First-principles data

r²SCAN+U+rVV10 and HSE06 gives Rb3Mn2Cl7 [I4/mmm] an optical permittivity ε_opt of 2.79, an ionic part of the relative permittivity of 4.95, a refractive index of 1.67, a birefringence δ of 0.022, an electronic zero-frequency reflectivity R(0) of 0.063 and a clamped-ion polarisability of 29.4 Å³ per formula unit.